{"formula": "alpha-quartz beryllium fluoride", "xc": "GGA-PBEsol", "net magnetic moment μ [μ_B/atom]": 0.00}
{"formula": "BeCa2Si2O7", "sg": "P-421m", "xc": "an optimally tuned hybrid (PBE-based)", "calculated Eg,dir − Eg,fund (OT hybrid functional) [eV]": 0.28, "tuned short-range exact-exchange mixing parameter [%]": 35.6, "mean-square spread of the Wannier orbital chosen for optimal tuning [Å²]": 0.93}
{"formula": "NiCs3F5", "sg": "P4/mmm", "xc": "r2SCAN+U", "ρ [g/cm^3]": 4.99, "E_hull (compound itself excluded from the hull) [meV/atom]": 5}
{"formula": "MoCsCl3", "sg": "Cmcm", "case": "element: Cl", "xc": "r2SCAN+U+rVV10", "Cl EFG Vzz [10²¹ V/m²]": -8.45, "chlorine quadrupole asymmetry parameter": 0.23, "magnitude of the quadrupole coupling constant (QCC) of ³⁵Cl [MHz]": 16.69, "ν_NQR(³⁵Cl) [MHz]": 8.42}
{"formula": "CrAgLiF6", "sg": "C2", "xc": "r2SCAN+U", "largest site-resolved magnetic moment [Bohr magnetons]": 2.19, "modulus of the electron spin polarization P(EF) [%]": 100, "magnetic energy difference ΔE = E_other − EFM (lowest-energy other order) [meV per magnetic atom]": 29.6}
{"formula": "Zn2IrEuSb", "sg": "I4mm", "xc": "r²SCAN", "largest site-resolved magnetic moment [Bohr magnetons]": 6.78, "net magnetization [T]": 0.00, "modulus of the electron spin polarization P(EF) [%]": 0.0, "magnetic energy difference ΔE = E_other − EFM (lowest-energy other order) [meV per magnetic atom]": -7}
{"formula": "VCo3", "sg": "Pm-3m", "xc": "r²SCAN", "net magnetic moment μ [μ_B/atom]": 0.46}
{"formula": "Nb3B4H4", "sg": "Cmmm", "case": "NSP calculation", "xc": "r²SCAN", "cell volume per atom [Å³ per atom]": 9.2}
{"formula": "PtRh2O4", "sg": "I41/amd", "xc": "r²SCAN", "net magnetic moment μ [μ_B/atom]": 0.00}
{"formula": "MoNb2B8", "sg": "C2/m", "xc": "GGA-PBE", "net magnetic moment μ [μ_B/atom]": 0.00}
{"formula": "RhMg3", "sg": "P-1", "xc": "r²SCAN", "net magnetic moment μ [μ_B/atom]": 0.00}
{"formula": "NbMn2SbO8", "sg": "Imm2", "xc": "GGA-PBE", "net magnetic moment μ [μ_B/atom]": 0.00}